Computed values

MACE-MPA-0 (machine-learned potential) run on monoclinic ordered Sr0.5Ca0.5O2 (C2) finished: atomic volume = 14.3 Å^3/atom
WC run on tetragonal CuIn2PS2 (I-4m2) (remark: without LO-TO splitting) finished: top zone-centre optical mode = 329 cm⁻¹
HSE06 run on tetragonal Ba2GeO4 (I4/mmm), under uniaxial strain of -1% in the [001] direction finished: calculated bandgap = 4.25 eV
r²SCAN run on triclinic ordered Al2Te0.5S2.5 (P1) finished: average nearest-neighbor distance around S (CN = 2) = 2.279 Å
optB88-vdW run on β-InSe, under uniaxial strain of +2% in the [1-100] direction finished: atomic volume = 31.3 Å^3/atom
LAK run on trigonal RuCu3Ni2 (P3m1) finished: average DOS within approximately ±0.2 eV of the Fermi level = 0.599 states/eV per atom, electron spin polarization in an energy window around E_F = -34.00 %, maximum local spin moment = 1.116 Bohr magnetons
MACE-MPA-0 (machine-learned potential) run on orthorhombic IrNi (Pmmn) finished: lowest optical phonon frequency at Γ (imaginary shown as negative) = 122.6 cm⁻¹
optB88-vdW run on rhombohedral Ga3BP4 (R3m) finished: m_h* (harmonic average over directions) = 0.213 m_e